With r2SCAN meta-GGA, we obtain for an O atom (neighbours In at 2.08 Å (which has 5 O), In at 2.17 Å (5 O), In at 2.19 Å (5 O), Zn at 2.25 Å (5 O); 2.54 Å from the defect) at an O vacancy (charge +1; the missing O was bonded to 3 In and 1 Ga; nearest metals In at 2.1 Å, In at 2.3 Å, Ga at 2.3 Å, In at 2.5 Å and Ga at 3.4 Å) in amorphous InGaZnO4 (a-InGaZnO4) (remark: a learned potential made the glass; it may ionize in a larger cell; this form is never the stable one in HSE06) a l = 0 component of the spin population in the atom's PAW augmentation sphere of 0.007 electrons and a p-orbital spin population in the atom's PAW sphere of 0.021 electrons.